Calculated properties

crystal  space group  system  functional  remark  result
amorphous SiO2 on an amorphous InGaZnO4 substrate  -  O atom (bonded to 2 Ga at 1.81 to 1.85 Å and 2 Zn at 2.18 to 2.27 Å; 3.3 Å from the defect's centre; 3.5 Å into the amorphous InGaZnO4 from the interface) at an O vacancy with added Cl (charge +1; 2.5 Å into the amorphous InGaZnO4 from the interface) in a stack  r²SCAN ΔSCF on HSE06 geometries  atoms' shifts narrowly missed their lab check; one small model of the interface; includes a wider rearrangement of the stack  O 1s CLS vs. the same atom with the defect absent 0.45 eV
silicon-rich amorphous SiN:H containing 13 at.% hydrogen (modeled as Si52N56H16)  -  reaction Si-Si + HCl → Si-Cl + H-Si of one molecule with one Si-Si bond, one bond of length 2.6 Å picked for a low product, attacked Si linked to 2 N and 2 Si, leaving Si linked to 1 N and 3 Si making 109°, 112° and 126° with the bond  r²SCAN+rVV10  the glass is a bond-switching model; the molecule splits at another bond first  change in zero-point energy on reaction (from the free molecule and the empty glass) 0.08 eV
monoclinic HfO2  -  Lu_Hf-Si_Hf, q = 0, S = 1/2, approximately C1 symmetry  HSE  a lower, rearranged state exists  spin population summed over all Hf atoms -0.02 electrons; spin population summed over all Lu atoms 0.00 electrons; spin population summed over all O atoms 1.02 electrons; spin population summed over all Si atoms 0.00 electrons
O_i near Al2O3/As-terminated In0.5Ga0.5As(001)  -  0.2 Å into the In0.5Ga0.5As from interface 1, the upper As-terminated (001) face of In0.5Ga0.5As against Al2O3, bonded to 1 Al + 1 As at charge +2, bonded to 1 Al + 1 As at charge 0  HSE  one site in one model  net spin magnetic moment in charge state 0 0.00 μB; shortest bond length of the O atom, to Al, charge state 0 1.714 Å; IAO-based partial atomic charge on O at total charge 0 -0.87 e
MoSi2  No. 139  F_i migration, easiest diffusion direction, lying in (001)  PBEsol + harmonic transition-state theory on rescaled r²SCAN geometries and vibrations  not checked against measurements; most of the impurity would be trapped at vacancies, so a measured diffusivity would be lower  base-10 logarithm of the diffusivity D (m²/s) at 100 °C -11.5; base-10 logarithm of the diffusivity D (m²/s) at 400 °C -9.3; base-10 logarithm of the diffusivity D (m²/s) at 800 °C -8.3; Arrhenius activation energy Ea of diffusion at 400 °C 0.36 eV; log₁₀ of the diffusivity prefactor in m²/s at 400 °C -6.7
amorphous oxide with a metal composition of In:Ga:Zn = 3:2:1  -  In atom (neighbours O at 2.07, 2.11, 2.21, 2.21 and 2.29 Å; nearest metal Zn at 3.32 Å; 5.21 Å from the defect) at an O vacancy holding one H (charge 0; as H on metal; the missing O was bonded to 2 In, 1 Ga and 1 Zn; nearest metals Zn at 1.9 Å, Ga at 2.0 Å, In at 2.5 Å, In at 3.0 Å and In at 3.6 Å)  r²SCAN  not checked against measurements; a learned potential made the glass; it may ionize in a larger cell; this method's Ga and In couplings were 30 to 70% too small in two measured radicals; the isotropic part lacks core polarization; this form is never the stable one in HSE06  Fermi contact term for ¹¹⁵In 571 MHz; A_min(¹¹⁵In) (hyperfine principal value of smallest magnitude) 564 MHz; ¹¹⁵In HFCC (intermediate-magnitude principal component) 565 MHz; largest-magnitude principal value of the ¹¹⁵In hyperfine tensor 583 MHz
the gas-phase protolysis Al(CH3CH(CH3)O)(CH3)2 + CH3OH → Al(CH3O)(CH3)2 + CH3CH(CH3)OH  -  -  ωB97M-V//ωB97X-D3(BJ)  -  Eckart-barrier tunneling enhancement factor at the highest saddle point at 100 °C 1; Eckart-barrier tunneling enhancement factor at the highest saddle point at 200 °C 1; Eckart-barrier tunneling enhancement factor at the highest saddle point at 300 °C 1; Eckart-barrier tunneling enhancement factor at the highest saddle point at 400 °C 1
clean (10-10) facet of wurtzite-phase ZnO  -  reaction SiH3* → SiH2* + H* (further dissociation; following SiH3(NiPr2) → SiH3* + NiPr2*; the grafted Si is bonded to one O of the surface), 1.34 nm² slab cell  transition-state theory on rev-vdW-DF2//r²SCAN+rVV10  not checked against measurements  common logarithm of the reaction rate constant over the barrier (s⁻¹) at T = 100 °C 7.0; common logarithm of the reaction rate constant over the barrier (s⁻¹) at T = 200 °C 8.0; common logarithm of the reaction rate constant over the barrier (s⁻¹) at T = 300 °C 8.7; common logarithm of the reaction rate constant over the barrier (s⁻¹) at T = 400 °C 9.1